Computed values

| formula | symmetry | theory | result |
|---|---|---|---|
| Y2La2O4I3Br | I4mm | MACE-MPA-0+D3(BJ) (machine-learned potential) | bulk modulus 34 GPa |
| Zn2Hg2BeS5 | C2221 | PBEsol | atomic volume 20 Å^3/atom |